Computed values

crystal, space group, system, functional, remark, substitution energy E_sub [eV]
RbSb2Se4, "P-1, triclinic", "As_Se (site 3 of 4), 1 of 24 replaced", SevenNet-l3i5+D3(BJ) (machine-learned potential), doubtful: it relaxed to a cell whose proportions differ from the given one's by over 8%, 1.27